DFT results

With optPBE-vdW, we obtain for the indium telluride In₂Te (C2/m) a density of states within about 0.2 eV of the Fermi level of 0.220 states/eV per atom.

With SevenNet-l3i5 (machine-learned potential), we obtain for a neutral Zn vacancy defect (Vac_Zn) (site 1 of 2) in magnesium mercury zinc selenide Mg₂HgZn₂Se₅ (Cm) (30-atom supercell, referenced to the pure elements) a defect formation energy of 3.07 eV.

Calculations on a (101̄0) slab of Mg-Pt-Pd-Ga compound Mg₃Pt₂PdGa₃ (P6̄2m) (thickness t = 12.0 Å) with DFT (PBEsol) yield a work function of 4.03 eV.

Calculations on a (100)-oriented Al₄PAs₂Sb surface (I4̄2m) (thickness t = 5.7 Å) with PBEsol+D3(BJ) (remark: doubtful: it includes the strain energy of another functional's geometry) yield a surface energy of 0.71 J/m2.

With r2SCAN+SOC, we obtain for a (001) slab of Ta-Sn compound TaSn (P2₁3) (thickness t = 5.4 Å) a work function of 4.03 eV.

With r2SCAN+rVV10, we obtain for a Co atom occupying an In lattice site (Co_In) in InSiTe₃ (P3̄1m) (substitution level 1/6) a lattice constant a of 7.011 Å, a lattice constant c of 7.249 Å, a mean distance from the doped site to its 6 nearest neighbours of 2.667 Å and a change in volume per atom of -2.114 %.

With r2SCAN meta-GGA, we obtain for a neutral Mn antisite on the Fe site (Mn_Fe) in strontium manganese iron oxide Sr₂MnFeO₆ (P4/mmm) (40-atom supercell, referenced to the pure elements) a defect formation energy of -1.42 eV.

With r2SCAN+SOC, we obtain for a neutral Si antisite on the Te site (Si_Te) in a sheet of Si₂Te (Si-rich case, periodic cell with 24 atoms) (remark: doubtful: it includes the strain energy of another functional's geometry) a defect formation energy of 1.46 eV.